{"formula": "NH₂NH on CO/Mo(110) at a precoverage of 7.1 CO/nm²", "case": "lateral cell area: 1.12 nm²", "xc": "rev-vdW-DF2", "shortest bond from adsorbate N to surface Mo [Å]": 2.13, "N-H bond length within the adsorbate [Å]": 1.03, "N-N bond length within the adsorbate [Å]": 1.44}